DFT results

| formula | symmetry | system | method | remark | result |
|---|---|---|---|---|---|
| Ag | Fm-3m | cleavage through a sheet of Cu on Ag sites in the (111) plane, 3.42 Cu per nm² or 1 per 4 primitive cells of the plane, neutral cell, cut between atomic planes 2.37 Å apart | PBEsol on rescaled r2SCAN geometries | not checked against measurements | change in the work of rigid separation from the pure host value, per copper atom 0.21 eV; maximum traction under rigid separation (estimated at the r2SCAN peak-traction opening) 15.2 GPa; relative change in maximum cleavage stress with respect to the pristine crystal, estimated at the separation where the r²SCAN traction peaks 6.1 % |
| Pt | Fm-3m | cleavage along a (111) plane doped with Cu at Pt sites, Cu areal density 3.72 nm⁻², i.e. 1 per 4 in-plane primitive cells, uncharged cell, interlayer spacing 2.27 Å at the cut | RPBE on rescaled r2SCAN geometries | not checked against measurements | change in the work of rigid separation from the pure host value, per copper atom 0.35 eV; maximum traction under rigid separation (estimated at the r2SCAN peak-traction opening) 24.5 GPa; relative change in maximum cleavage stress with respect to the pristine crystal, estimated at the separation where the r²SCAN traction peaks 4.2 % |
| Fe | Im-3m | cleavage through a sheet of Cu on Fe sites in the (110) plane, 4.55 Cu per nm² or 1 per 4 primitive cells of the plane, neutral cell, cut between atomic planes 1.97 Å apart | r2SCAN+rVV10 on rescaled PBEsol geometries | not checked against measurements | change in the work of rigid separation from the pure host value, per copper atom -0.62 eV; maximum traction under rigid separation (estimated at the PBEsol peak-traction opening) 31.2 GPa; estimated change in peak cohesive stress (σ_max − σ_max,pure)/σ_max,pure at the PBEsol peak-traction opening -10.7 % |